Computed values

crystal & symmetry & theory & ΔH$_{mix}$ relative to YInO$_{3}$ (P63cm) and YAlO$_{3}$ (P63cm) [meV atom⁻¹] \\
\hline
ordered YAl$_{0.5}$In$_{0.5}$O$_{3}$ & Cm, #8 & vdW-DF2 & -4.306 \\